Computed values

At the DFT (r2SCAN) level, Ba1 S3 Te1 (space group Pnma, orthorhombic) shows a formation energy of -1.07 eV per atom.
At the DFT (r2SCAN) level, lithium cadmium chloride (Li2CdCl4) (space group Imma, orthorhombic) shows a formation energy of -1.77 eV per atom.
At the hybrid DFT (HSE06) level, potassium samarium telluride (KSmTe2) (space group R-3m, rhombohedral) shows a formation energy of -1.64 eV per atom.
At the HSE06+D3 level, dysprosium tungsten oxide (DyWO4) (space group P2/c, monoclinic) shows a formation energy of -2.80 eV per atom.
At the r²SCAN+rVV10 level, cadmium zinc selenide (CdZn2Se3) (space group Cmc21, orthorhombic) shows a formation energy of -0.79 eV per atom.
According to DFT (r2SCAN), BaLa3MgAlO8 (space group Amm2) has a formation energy of -3.41 eV per atom.
According to DFT (r2SCAN), pyroxene CaZnGe2O6 has a formation energy of -2.15 eV per atom.
According to DFT (r2SCAN), the Th-Cu-Tl compound Th2Cu2Tl (space group Cmmm, orthorhombic) has a formation energy of -0.23 eV per atom.
At the r²SCAN+rVV10 level, Th3RuTe2 (space group C2/m) shows a formation energy of -1.09 eV per atom.
According to r²SCANh, Ag16Ga7SbB8S32 (space group P1) (no spin) has a formation energy of -0.47 eV per atom.
At the DFT (r2SCAN) level, C32 Hf16 O1 Ti16 (space group Cm, monoclinic) (nonmagnetic calculation) shows a formation energy of -1.00 eV per atom.
At the DFT (r2SCAN) level, iridium germanide (Ir3Ge2) (space group Cmcm, orthorhombic) shows a formation energy of -0.19 eV per atom.
According to DFT-PBEsol, strontium niobium oxide (SrNb8O14) (space group Pbam, orthorhombic) has a formation energy of -2.61 eV per atom.
According to hybrid DFT (HSE06), Sc2Mo3O12 (space group Pbcn) has a formation energy of -2.54 eV per atom.
According to r²SCANh, NaV3O7 (space group Pnma) has a formation energy of -2.60 eV per atom.
According to r²SCAN0, orthorhombic-I ZrO2 (space group Pbca) has a formation energy of -3.82 eV per atom. As measured, ZrO2 (phase not stated) has a formation enthalpy of -1090 kJ/mol (298 K).
According to DFT (r2SCAN), strontium lead oxide (Sr9Pb3O2) (space group P-3m1, trigonal) has a formation energy of -1.30 eV per atom.
According to DFT (r2SCAN), the La-Ir compound LaIr (space group Cmcm, orthorhombic) has a formation energy of -0.74 eV per atom.
At the r²SCAN+rVV10 level, barium copper tin selenide (BaCu2SnSe4) (space group Ama2, orthorhombic) shows a formation energy of -0.87 eV per atom.
According to DFT (r2SCAN), Ga7 Mn1 O28 Si8 (space group P1, triclinic) has a formation energy of -2.56 eV per atom.
At the DFT (r2SCAN) level, lithium aluminum telluride (LiAlTe2) (space group I-42d, tetragonal) shows a formation energy of -0.85 eV per atom.
According to DFT (r2SCAN), praseodymium copper silicide (Pr3CuSi2) (space group Pnma, orthorhombic) has a formation energy of -0.63 eV per atom.
At the hybrid DFT (HSE06) level, YInSe3 (space group R3m) shows a formation energy of -1.38 eV per atom.
At the DFT (r2SCAN) level, CaB6O10 (space group P21/c) shows a formation energy of -2.73 eV per atom.